TiN(100) surface, no adsorbates or surface termination groups, reaction HfCl3* → HfCl2* + Cl* (further dissociation; following HfCl4 → HfCl3* + Cl*; the grafted Hf is bonded to one N of the surface), surface cell area 1.16 nm² / RPBE//r2SCAN+rVV10 (remark: not checked against measurements; a lower path may exist; its electronic state is in doubt) / activation barrier: 1.18 eV